PBEsol+SOC gives SrRuFeO6 in P312, trigonal a net magnetization of 0.43 μB/atom.
LDA (VWN) gives a (001) slab of Co4Ni in Immm, orthorhombic (film thickness 18.3 Å) a net magnetization of 1.41 μB/atom.
PBEsol+D3(BJ) predicts that the (100) surface of UIrSi3 in I4mm (4.1 Å film) has a net magnetization of 0.39 μB/atom.
HSE06 gives a (11-20) slab of Co3PdNi2 in P-6m2, hexagonal (film thickness 7.6 Å) (remark: doubtful: the run may have ended in a false, metastable or unconverged electronic or spin state) a net magnetization of 1.38 μB/atom.
HISS predicts that Rb2RhCo2S4 in Fmmm has a net magnetization of 0.33 μB/atom.
HSE06 predicts that the (110) surface of Fe5Co2Pt2Ni in P4mm (7.6 Å film) has a net magnetization of 2.16 μB/atom.
HSEsol gives KCrS2 (potassium chromium disulfide) in P-3m1, trigonal a net magnetization of 0.75 μB/atom.
HSE06 predicts that a (11-20) slab of CoPd4Ni3 in P3m1, trigonal (film thickness 6.6 Å) has a net magnetization of 0.76 μB/atom.
PBEsol predicts that a (11-20) slab of Co5Cu2 in R-3m, rhombohedral (film thickness 4.9 Å) has a net magnetization of 1.22 μB/atom.
r²SCAN+rVV10 gives MnAu2Ag6 in C2/m, monoclinic a net magnetization of 0.49 μB/atom.
r²SCAN predicts that BaSrNiO4 in Cmcm, orthorhombic (remark: doubtful: the cells may be in different spin or electronic states, so their differences needn't come from the stated change) has a net magnetization of 0.00 μB/atom.
BEEF-vdW predicts that a (100) surface slab of Mn2Pt5Zn (slab thickness ca. 8 Å, Miller indices {110} in the underlying cubic lattice, Cr substitution at the outermost Mn positions) has a net magnetization of 1.00 μB/atom.
LDA predicts that TlNiGaF6 in P312, trigonal has a net magnetization of 0.22 μB/atom.
HSE06 gives the (10-11) surface of Rh2Ni3 in R-3m (6.7 Å film) a net magnetization of 0.81 μB/atom.
PBEsol gives a (10-10) slab of ZnRhF6 in R-3, rhombohedral (film thickness 4.3 Å) a net magnetization of 0.12 μB/atom.
HSEsol predicts that a (001) slab of ZnVO3 in Pnma, orthorhombic (film thickness 7.5 Å) has a net magnetization of 0.20 μB/atom.